Simulation summary

beta-uranium disilicide (P6/mmm) by DFT (PBEsol) -> density ρ 9.37 g/cc, energy relative to competing phases 97 meV per atom, D(E_F) 1.85 per eV per atom [experiment: density = 9.25 g/cm³ (β, hexagonal, theoretical density)]